Simulation summary

Ru2Al3 [I4/mmm], stoichiometric crystal
functional: PBEsol + transition-state theory with r²SCAN vibrations
remark: the same calculation in r2SCAN missed its lab check on diffusion in compounds; a lower path may exist; uses lower magnetic states in which it wasn't relaxed
E_a of Al net-transport diffusivity (not tracer) at 300 °C, ∥ c: 4.24 eV
log₁₀(D_c / cm² s⁻¹) for net Al transport at 100 °C (non-tracer): -57.6
log₁₀(D_c / cm² s⁻¹) for net Al transport at 300 °C (non-tracer): -37.7
log₁₀(D_c / cm² s⁻¹) for net Al transport at 400 °C (non-tracer): -32.1

the gas-phase dissociation ZnEt2(NCMe) → ZnEt2 + MeCN, NCMe: acetonitrile
functional: ωB97M-V//ωB97X-D3(BJ)
remark: not checked against measurements
BDE(0 K): 0.22 eV